gas-phase reaction Si(CH3)3(N(C(CH3)(NCH3))(CH3)) → HMe-amd + Si(CH2)(CH3)2, HMe-amd: N,N'-dimethylacetamidine / ωB97M(2)//PBE0-D3(BJ) (remark: not checked against measurements) / reaction enthalpy at 298 K 266.0 kJ/mol
the gas-phase insertion NbF5 + SiCl2 → Nb(SiCl2F)F4 / PBE0-D3(BJ)//ωB97X-D3(BJ) (remark: the same calculation in ωB97M-V missed its lab check on transition metals' reaction enthalpies) / reaction enthalpy at 298 K -126.7 kJ/mol
gas-phase reaction SiBr(CH3)3 → C2H6 + SiBrCH3 / CCSD(T)//PBE0-D3(BJ) (remark: not checked against measurements) / reaction enthalpy at 298 K 243.1 kJ/mol
the gas-phase abstraction Ru(cymene)(tmm) + OH → Ru(cyclo[C(CH(CH3)2)CHCHC(CH2)CHCH])(tmm) + H2O, cymene: p-cymene, tmm: trimethylenemethane / PW6B95-D3(BJ)//ωB97X-D3(BJ) (remark: the same calculation in ωB97M-V missed its lab check on transition metals' reaction enthalpies) / reaction enthalpy at 298 K -113.6 kJ/mol